{"compound": "gas-phase abstraction Pt(MeCp)(CH3)3 + Br → Pt(cyclo[C(CH2)CHCHCHCH])(CH3)3 + HBr", "method": "PBE0-D3(BJ)//ωB97X-D3(BJ)", "remark": "the same calculation in ωB97M-V missed its lab check on transition metals' reaction enthalpies", "reaction enthalpy at 298 K [kJ/mol]": 12.4}
{"compound": "gas-phase reaction SiBr2(OH)2 + H2O → SiBr(OH)3 + HBr", "method": "PBE0-D3(BJ)//ωB97X-D3(BJ)", "reaction enthalpy at 298 K [kJ/mol]": -21.0}
{"compound": "homogeneous gas reaction in which RuCl4 and AlI3 swap ligands to yield RuCl3I and AlClI2", "method": "PBE0-D3(BJ)//ωB97X-D3(BJ)", "remark": "not checked against measurements; a ground state's spin is unsure", "reaction enthalpy at 298 K [kJ/mol]": -47.3}
{"compound": "vapor-phase conversion of Pt(CH2CHCH2)2 into Pt(CH2CHCH2)2(NH2)2 via N2H4 oxidative addition", "method": "ωB97M-V//ωB97X-D3(BJ)", "remark": "this method missed its lab check on transition metals' reaction enthalpies; a species has a lower, rearranged form", "reaction enthalpy at 298 K [kJ/mol]": 32.9, "Gibbs energy of reaction at 100 °C and 1 bar [kJ/mol]": 96.3, "Gibbs energy of reaction at 200 °C and 1 bar [kJ/mol]": 112.8, "Gibbs energy of reaction at 300 °C and 1 bar [kJ/mol]": 128.9, "Gibbs energy of reaction at 400 °C and 1 bar [kJ/mol]": 144.7}
{"compound": "vapor-phase conversion of IrCl(CO)3 into IrHClI(CO)3 via HI oxidative addition", "method": "PW6B95-D3(BJ)//ωB97X-D3(BJ)", "remark": "the same calculation in ωB97M-V missed its lab check on transition metals' reaction enthalpies; the path may end in a higher isomer of the product", "reaction enthalpy at 298 K [kJ/mol]": -58.9}
{"compound": "gas-phase reaction TiHF3 + H2 → TiH2F2 + HF", "method": "CCSD(T)//ωB97X-D3(BJ)", "remark": "the same calculation in ωB97M-V missed its lab check on transition metals' reaction enthalpies", "reaction enthalpy at 298 K [kJ/mol]": 204.9}
{"compound": "protolytic ligand exchange Sc(N(CH3)2)3 + HBr → Sc(N(CH3)2)2Br + HN(CH3)2 in the gas phase", "method": "PBE0-D3(BJ)//ωB97X-D3(BJ)", "remark": "the same calculation in ωB97M-V missed its lab check on transition metals' reaction enthalpies", "reaction enthalpy at 298 K [kJ/mol]": -134.4}
{"compound": "the gas-phase reaction CH2CNCCH → CHCNC + CH2", "method": "CCSD(T)//PBE0-D3(BJ)", "remark": "not checked against measurements", "reaction enthalpy at 298 K [kJ/mol]": 387.1}
{"compound": "gas-phase reaction Mo(MeCp)(CO)2(NO) + SiH(OSiH3)3 → MoH(CO)2(NO) + Si(OSiH3)3(cyclo[C(CH3)CHCHCHCH])", "system": "second reactant: a molecular model of a hydride; surface modeled: silica", "method": "ωB97M-V//ωB97X-D3(BJ)", "remark": "not checked against measurements", "reaction enthalpy at 298 K [kJ/mol]": 290.3, "Gibbs energy of reaction at 100 °C and 1 bar [kJ/mol]": 282.6, "Gibbs energy of reaction at 200 °C and 1 bar [kJ/mol]": 280.0, "Gibbs energy of reaction at 300 °C and 1 bar [kJ/mol]": 277.1, "Gibbs energy of reaction at 400 °C and 1 bar [kJ/mol]": 274.1}
{"compound": "gas-phase silylation Ti(CH3)2Cp2 + SiH4 → Ti(SiH3)(CH3)Cp2 + CH4", "method": "ωB97M-V//ωB97X-D3(BJ)", "remark": "not checked against measurements", "reaction enthalpy at 298 K [kJ/mol]": -64.1, "Gibbs energy of reaction at 100 °C and 1 bar [kJ/mol]": -62.2, "Gibbs energy of reaction at 200 °C and 1 bar [kJ/mol]": -61.6, "Gibbs energy of reaction at 300 °C and 1 bar [kJ/mol]": -60.9, "Gibbs energy of reaction at 400 °C and 1 bar [kJ/mol]": -60.2}
{"compound": "gas-phase reaction MoO2(CH3O)Cl + CH3OH → MoO2(CH3O)2 + HCl", "method": "ωB97M-V//ωB97X-D3(BJ)", "remark": "this method missed its lab check on transition metals' reaction enthalpies", "reaction enthalpy at 298 K [kJ/mol]": 14.8, "Gibbs energy of reaction at 100 °C and 1 bar [kJ/mol]": 23.4, "Gibbs energy of reaction at 200 °C and 1 bar [kJ/mol]": 26.2, "Gibbs energy of reaction at 300 °C and 1 bar [kJ/mol]": 28.9, "Gibbs energy of reaction at 400 °C and 1 bar [kJ/mol]": 31.6}
{"compound": "gas-phase MeCp protonolysis MeCpPtMe3 + CH3CH2OH → Pt(CH3CH2O)(CH3)3 + MeCpH", "system": "MeCpH: 1-methylcyclopentadiene", "method": "ωB97M-V//ωB97X-D3(BJ)", "remark": "this method missed its lab check on transition metals' reaction enthalpies", "reaction enthalpy at 298 K [kJ/mol]": 150.4, "Gibbs energy of reaction at 100 °C and 1 bar [kJ/mol]": 140.3, "Gibbs energy of reaction at 200 °C and 1 bar [kJ/mol]": 137.8, "Gibbs energy of reaction at 300 °C and 1 bar [kJ/mol]": 135.2, "Gibbs energy of reaction at 400 °C and 1 bar [kJ/mol]": 132.7}
{"compound": "the gas-phase ligand exchange SiH2(CH3)2 + BH3 → SiH3CH3 + BH2CH3", "method": "CCSD(T)//ωB97X-D3(BJ)", "remark": "not checked against measurements", "reaction enthalpy at 298 K [kJ/mol]": -10.4}
{"compound": "gas-phase protolysis NbH3Cp2 + N2H4 → NbH2(NH2NH)Cp2 + H2", "method": "PW6B95-D3(BJ)//ωB97X-D3(BJ)", "remark": "the same calculation in ωB97M-V missed its lab check on transition metals' reaction enthalpies", "reaction enthalpy at 298 K [kJ/mol]": 28.7}
{"compound": "homogeneous gas reaction in which RuOF4 and SiH2Cl2 swap ligands to yield RuOClF3 and SiH2ClF", "method": "PW6B95-D3(BJ)//ωB97X-D3(BJ)", "remark": "not checked against measurements", "reaction enthalpy at 298 K [kJ/mol]": -86.9}
{"compound": "gas-phase protolytic ligand exchange SiH2(N(CH3)2)(NH2) + NH3 → SiH(N(CH3)2)(NH2)2 + H2", "method": "r2SCAN-D4//ωB97X-D3(BJ)", "reaction enthalpy at 298 K [kJ/mol]": -64.3}